Calculated properties

ordered Mg₀.₇₅Cd₀.₂₅Te in P4̄m2 by r2SCAN+rVV10 => formation energy -0.90 eV per atom
tantalum nitride Ta₃N₄ in I4̄m2 by r2SCAN+rVV10 => net magnetic moment 0.00 μB per atom
V7Fe17Ga4Al4 in I4/mmm, pair: Fe V by a learned potential, in random cells that it relaxed and DFT didn't => ordering energy by a learned potential, in cells that it relaxed and DFT didn't 141 meV per atom
AgNbO3 in R3c by r2SCAN, of the electrons alone, at long wavelengths => birefringence 0.138, refractive index 2.462
lithium chloride LiCl in P6₃mc by r²SCAN => bulk modulus 26 GPa [experimental value: LiCl (rock salt, Fm-3m): bulk modulus 29.53 GPa (295 K, isothermal, ultrasonic pulse)]
Ag2ZnIn2S5 in Cm by AMSET without the carriers' screening of phonons (r2SCAN's bands fitted to HSE06's, with spin-orbit coupling) => share of polar phonons in the pure crystal's scattering of holes at 600 K 89 %, ratio of the best axis's peak power factor with holes at 600 K by AMSET to the worst axis's at that doping 411.5, peak power factor with holes at 600 K by AMSET along the best axis 10.8 μW/(cm K²), conductivity with 10¹⁹ holes per cm³ at 600 K by AMSET 12 S/cm, mobility with 10¹⁹ holes per cm³ at 600 K by AMSET 8 cm²/(V s)
copper magnesium telluride Cu₂MgTe₂ in Fdd2, (101) face by r²SCAN => surface energy 0.25 J/m²
niobium nickel boride NbNiB in Pnma by Meep, on r2SCAN => contrast of the mask's dense lines 93.1 %, mask's difference in best focus between two pitches 7.3 nm